r2SCAN gives O at a vacancy trap on the Ti sublattice of titanium silicide TiSi<sub>2</sub> (Cmcm) (O neighboring 3 Si, incl. Ti vacancy formation, μ_O from O<sub>2</sub>(g), μ_Ti from pure Ti) (remark: not checked against measurements) a heat of solution without zero-point correction of 1.22 eV and a dissolution energy including zero-point vibrational energy of 1.25 eV.

rev-vdW-DF2 on r2SCAN+rVV10 geometries predicts that one N2 molecule in amorphous Al2SiO5 (at one cell's lowest site, centred 2.6 Å from the nearest atom of the undisturbed glass, closest contact N to O 2.67 Å) (remark: not checked against measurements; a learned potential made the glass) has a gas insertion energy E<sub>ins</sub> (w.r.t. the free gas, negative for binding) of 0.20 eV.

PBEsol on r2SCAN geometries gives Ru on Nb's site in NbC (Fm-3m) (remark: not checked against measurements; the ideal crystal is unstable in this method) a solution energy of Ru relative to bulk Ru and bulk Nb of 3.27 eV.

r2SCAN+rVV10 predicts that one Ar atom in amorphous SiOₓ with x = 1.75 (modelled as Si40O70) (at one cell's lowest site, centred 3.38 Å from the nearest atom of the undisturbed glass, closest contact Ar to O 3.41 Å) (remark: not checked against measurements; the glass is a bond-switching model) has a gas insertion energy E<sub>ins</sub> (w.r.t. the free gas, negative for binding) of -0.28 eV and a solution-energy zero-point correction ΔE<sub>ZPE</sub> of 0.01 eV.

RPBE on r2SCAN geometries gives Si-site Ag (Ag<sub>Si</sub>) in titanium silicide Ti<sub>5</sub>Si<sub>3</sub> (P6<sub>3</sub>/mcm) (element-rich limits at μ<sub>i</sub> = μ<sub>i</sub>(pure element) or where a vacancy formation energy reaches zero, other compounds neglected) (remark: not checked against measurements) an Ag impurity formation energy in the Ti-rich limit, referenced to bulk Ag of 0.84 eV and an Ag impurity formation energy in the Si-rich limit, referenced to bulk Ag of 2.84 eV.

r2SCAN+rVV10 gives one Ne atom in FSG (SiOF) with 7 at.% F (modeled as Si<sub>36</sub>F<sub>8</sub>O<sub>68</sub>) (lowest-energy site in one cell, centered 3.03 Å from the nearest atom of the pristine glass, shortest contact Ne–F 3.03 Å) (remark: not checked against measurements; the glass is a bond-switching model) a gas insertion energy E<sub>ins</sub> (w.r.t. the free gas, negative for binding) of -0.15 eV and a solution-energy zero-point correction ΔE<sub>ZPE</sub> of 0.01 eV.

DD-PBE0 on r2SCAN geometries gives calcium interstitial in amorphous AlN (charge state 0, ground-state site in each structural model, averaged over models) (remark: not checked against measurements; a learned potential made the glass) a solution energy referenced to the isolated Ca atom of -1.38 eV.

optB86b-vdW on r2SCAN geometries gives Ru on N's site in TaN (P-6m2) (remark: not checked against measurements; may not be converged with the cell's size) a dissolution energy of Ru with bulk Ru and N<sub>2</sub> as reference states of 10.87 eV.